Calculated properties

We ran RPBE//rev-vdW-DF2 on the dissociation of adsorbed PF$_2$ into adsorbed PF and F on Rh(211) (remark: not checked against measurements) and found that its reaction energy (each species adsorbed separately) is -0.55 eV.
When the reaction O-H* + Hf(OiPr)4 → O-Hf(OiPr)3* + iPrOH (Hf(OiPr)4 = tetraisopropoxohafnium) at a full inhibitor layer of acetic acid (bound by AcOH + OH* → C2H3O2* + H2O; 3.4 per nm²) on amorphous SiO$_2$ with 4.1×10¹⁴ OH/cm² (supercell area of 1.45 nm²) is calculated with optB88-vdW//r²SCAN+rVV10 (remark: not checked against measurements; one patch of a glass that a learned potential made; the separated products may be too high; the slab has a lower form), the reaction energy (from the separated reactants to the separated products) is -0.89 eV.
We ran RPBE//rev-vdW-DF2 on the dissociation of adsorbed NH$_2$NH into adsorbed NHNH and H on Ru(0001) (remark: not checked against measurements) and found that its reaction energy (each species adsorbed separately) is 0.05 eV.
We ran rev-vdW-DF2//r²SCAN+rVV10 on the reaction Mo(cht)(CO)3 → Mo(cht)(CO)2* + CO* (Mo(cht)(CO)3 = tricarbonyl(cycloheptatriene)molybdenum) at a full inhibitor layer of acetylacetone (enol) (bound by Hacac → C5H7O2* + ½ H2; 3.3 per nm²), less one molecule per cell, on bare Mo(110) surface (supercell area of 1.54 nm²) (remark: not checked against measurements; a spectator ligand has slipped on or left its metal) and found that its reaction energy (from the separated reactants to the adsorbed products) is -0.74 eV.
When the reaction CCCC* → CCC* + C* on Si-terminated tetragonal MoSi2(112) is calculated with r²SCAN+rVV10//rev-vdW-DF2 (remark: not checked against measurements; the surface itself rearranges), the reaction energy (each species adsorbed separately) is 0.26 eV.
We ran rev-vdW-DF2//r²SCAN+rVV10 on the reaction Hf(NO3)4 → HfN4O12* (with its ring open) on bare Cu(111) surface (supercell area of 0.88 nm²) (remark: not checked against measurements) and found that its reaction energy (from the separated reactants to the adsorbed products, with the surface annealed) is -2.69 eV.
When the reaction AcOH → OAc* + H* (by O-H scission, opening one of the surface's Si-N bonds; AcOH = acetic acid) on β-Si3N4(0001) with 6.0 OH and 6.0 NH per nm² (1.50 nm² cell) is calculated with optB88-vdW//r²SCAN+rVV10 (remark: not checked against measurements; the slab has a lower form), the reaction energy (from the separated reactants to the adsorbed products) is 0.70 eV.
We ran r²SCAN+rVV10 on the etch step (*Si)3SiF + H(g) → (*Si)2SiHF + *Si• (H• breaking the Si-Si back bond) on Si(111) covered by 1 ML F (one per top Si atom) (cell area 1.15 nm²) (remark: not checked against measurements; its electronic state is in doubt) and found that its reaction energy (from the separated reactants to the product) is -0.96 eV.
We ran r²SCAN+rVV10 on the reaction HfCp2Me2 → Hf(C5H5)2Me* + Me* (HfCp2Me2 = bis(cyclopentadienyl)dimethylhafnium) at a full inhibitor layer of ethanol (bound by EtOH → C2H5O* + ½ H2; 6.7 per nm²), less one molecule per cell, on bare W(110) surface (supercell area of 1.48 nm²) (remark: not checked against measurements; a product has no bond to the surface, and might desorb; the reference layer relaxed to a lower form) and found that its reaction energy (from the separated reactants to the adsorbed products) is 0.47 eV.
We ran optB88-vdW//rev-vdW-DF2 on the dissociation of adsorbed CH$_3$C(O)O into adsorbed CH$_2$C(O)O and H on Ir(111) (remark: not checked against measurements) and found that its reaction energy (each species adsorbed separately) is 0.49 eV.
When H atom transfer from adsorbed CNH to the Al-terminated RuAl(100) surface, leaving CN* is calculated with optB88-vdW//rev-vdW-DF2 (remark: not checked against measurements), the reaction energy (each species adsorbed separately) is -0.35 eV.
When the surface reaction Ta(CH$_3$O)$_2$(ads) + H(ads) → Ta(CH$_3$O)(ads) + CH$_3$OH(ads) on N-terminated ε-TaN(10$\bar{1}$1) is calculated with r²SCAN+rVV10//rev-vdW-DF2 (remark: this method puts whole depositions too far uphill), the reaction energy (each species adsorbed separately) is 1.88 eV.
When the reaction AlH(CH3)I* → AlHI* + CH3* on Al-terminated γ-TiAl(110) is calculated with rev-vdW-DF2 (remark: this method puts whole depositions too far uphill), the reaction energy (each species adsorbed separately) is 0.36 eV.
We ran rev-vdW-DF2//r²SCAN+rVV10 on the reaction SiMe3Cl → SiMe3* + Cl* (SiMe3Cl = chlorotrimethylsilane) on amorphous HfO2 with 6.7 OH per nm² (1.19 nm² cell) (remark: not checked against measurements; one patch of a glass that a learned potential made) and found that its reaction energy (from the separated reactants to the adsorbed products, with the surface annealed) is -1.31 eV.
We ran RPBE//rev-vdW-DF2 on cyclo[C(CH$_3$)(SiI$_3$)CHCHCHCH]* → cyclo[C(CH$_3$)(SiI$_2$)CHCHCHCH]* + I* on Si-terminated PtSi(011) (b < a < c) (remark: not checked against measurements) and found that its reaction energy (each species adsorbed separately) is -1.17 eV.
When the reaction Y-O + HF → Y-F + H-O of one molecule with one Y-O bond in amorphous phase of Y$_2$Si$_2$O$_7$ (on average for 3 bonds taken as representative) is calculated with r²SCAN+rVV10 (remark: this method missed its lab check on reaction energies; a learned potential made the glass; the search is unsure in glasses with a metal; many such bonds gave no path; at some sites the attacked bond doesn't fully break), the reaction energy (from the free gas and the empty glass, negative if favourable) is -0.64 eV.
We ran r²SCAN+rVV10//rev-vdW-DF2 on the reaction SiHN(C(CH3)(NCH3))(CH3)* → Me-amd* + SiH* on Ni(111) (Me-amd: N,N'-dimethylacetamidinate) (remark: not checked against measurements) and found that its reaction energy (each species adsorbed separately) is -0.09 eV.
When the NiSi(010) surface step SiF$_2$(ad) → SiF(ad) + F(ad) (Ni/Si-terminated, cell edges b < a < c) is calculated with RPBE//rev-vdW-DF2 (remark: not checked against measurements), the reaction energy (each species adsorbed separately) is -0.37 eV.